Within rev-vdW-DF2, the band of the N-H stretch of weakly hydrogen-bonded NH bonded to Mo and Si (one mode per cell) at the reacting site after the step N-H* + MoO2Cl2 → N-MoO2Cl* + HCl on Si(100)-(2×1):H,NH$_{2}$ (one of each per dimer, NH$_{2}$ at the same end of every dimer in a row) (in-plane cell area of 1.2 nm²) (remark: not checked against measurements; the product may have lower forms) is found to have an infrared intensity (per cell, field normal to the surface) of 8.7 km/mol.